Simulation summary

crystal & symmetry & case & theory & result \\
\hline
MgCd & P4/mmm & spin-orbit: if heavy & r2SCAN & electrical resistivity due to phonon scattering at 300 K in the direction of highest conductivity (r²SCAN plus any spin-orbit coupling correction) 5.02 μΩ-cm; maximum-to-minimum directional resistivity ratio from r2SCAN with any spin-orbit coupling correction 1.14; phonon-limited resistivity at 77 K from the Ziman formula (r2SCAN, including any spin-orbit correction) 1.12 μΩ-cm; r2SCAN phonon-limited temperature coefficient of resistivity α at 300 K with any correction for spin-orbit coupling 0.347 % per K; Drude relaxation time at 300 K (r2SCAN, with any spin-orbit correction) 11.5 fs; unscreened free-carrier plasma energy (r2SCAN meta-GGA, any SOC correction included) 8.83 eV \\
K10Zn4Ge4Se3S14 & Imm2 & - & HSE06 & magnetic moment 0.0 μ_B/atom \\